A surface F atom (bonded to Al, and to In of the adsorbate; 0.1 Å below the adsorbate-free surface's top heavy atom) beside intact adsorbed InMe3 on AlN(0001) with 3/4 ML of F (1 ML = one per top-layer Al atom) (coverage 1.00 per nm²) was studied in r2SCAN+rVV10 (remark: the slab has an unscreened polarization field; partly dissociated, with a bond stretched by over 18%; at best metastable, as a reacted form is lower; a bond of the surface opens), where its bond length F-Al equals 1.73 Å and its bond length F-In (to the adsorbate) equals 2.20 Å.